DFT results

GaTa₃C in Cmcm, No. 63 / r2SCAN / Ta 5d PDOS at E_F (states/eV/Ta atom): 0.54 / Ga 4s PDOS at E_F (states/eV/Ga atom): 0.011 / Ga 4p PDOS at E_F (states/eV/Ga atom): 0.11 / C 2p PDOS at E_F (states/eV/C atom): 0.070
Co₃NiAs₃S₅ in R3, No. 146 / r2SCAN / Ni 3d PDOS at E_F (states/eV/Ni atom): 0.34 / Co 3d PDOS at E_F (states/eV/Co atom): 0.44 / As 4s PDOS at E_F (states/eV/As atom): 0.042 / As 4p PDOS at E_F (states/eV/As atom): 0.11 / S 3p PDOS at E_F (states/eV/S atom): 0.18